Calculated properties

Hf3ZrS4Se4 (P2/m), neutral hafnium vacancy (site 2 of 3), 24-atom supercell, referenced to the pure elements
functional: DFT-PBEsol
remark: doubtful: it includes the strain energy of another functional's geometry
defect formation energy: 6.7 eV

NiTeS, neutral nickel vacancy in a sheet, 36-atom supercell, referenced to the pure elements
functional: DFT (r2SCAN)
defect formation energy: 1.1 eV

Co9B2Ge4 (I-42m), neutral interstitial hydrogen, 30-atom supercell, referenced to the pure elements
functional: PET-OMat-S (machine-learned potential)
defect formation energy: 0.3 eV

Mg2Rh2Si (P4/mbm), neutral rhodium vacancy, 40-atom supercell, referenced to the pure elements
functional: PET-OMat-S (machine-learned potential)
defect formation energy: 2.2 eV

Sr2SnGe2 (P4/mbm), neutral strontium self-interstitial, 30-atom supercell, referenced to the pure elements
functional: r2SCAN+SOC
remark: doubtful: it includes the strain energy of another functional's geometry
defect formation energy: 2.1 eV

Hf2Ti2S5Se3 (Pm), neutral interstitial copper, 24-atom supercell, referenced to the pure elements
functional: SevenNet-0+D3(BJ) (machine-learned potential)
defect formation energy: -0.1 eV

Sc4SSe5 (C2/m), neutral sulfur antisite on the selenium site (site 1 of 3), 30-atom supercell, referenced to the pure elements
functional: hybrid DFT (HSE06)
remark: doubtful: it includes the strain energy of another functional's geometry
defect formation energy: -0.3 eV

Ba2AuO2I (R-3m), neutral Au vacancy, 24-atom cell, from the pure elements
functional: DFT-PBEsol
defect formation energy: 1.9 eV